DFT results

CHGNet 0.3.0 (machine-learned potential) gives Hf<sub>3</sub>CO<sub>2</sub> (Immm, No. 71) (under biaxial strain of -1% in the (001) plane) a cell volume per atom of 12 Å3/atom.
HSE06 predicts that Mg<sub>2</sub>Sc<sub>2</sub>MoWO<sub>8</sub> (C2/m, No. 12) (at a pressure of 15 GPa) (remark: not the ground state) has a cell volume per atom of 11 Å3/atom.